Computed values

Task: estimate the HSE06 result for C on B's site next to a vacancy of B in BN (F-43m) (charge -1, spin 1/2, about Cs symmetry, nucleus: B with 4 N at 1.52 to 1.59 Å, 1.52 Å from the atom with the most spin, mean of 2 alike) (remark: in a test radical the isotropic part was over 25% off the all-electron value).
Answer: principal ¹¹B hyperfine coupling constant of smallest magnitude -12.6 MHz, intermediate-magnitude principal value of the ¹¹B hyperfine tensor -21.3 MHz, boron-11 HFC principal value (largest in magnitude) -22.0 MHz and core polarisation term of the ¹¹B isotropic HFCC 1.98 MHz